{"formula": "Mn₂TaAl", "sg": "P4/mmm, No. 123", "xc": "r2SCAN", "colour CIELAB (L*)": 75, "colour CIELAB (a*)": 3, "colour CIELAB (b*)": -1, "colour CIELAB (C*)": 3}
{"formula": "AgAuF", "sg": "P3m1", "xc": "r2SCAN", "colour CIELAB (L*)": 64, "colour CIELAB (a*)": -1, "colour CIELAB (b*)": 2, "colour CIELAB (C*)": 2}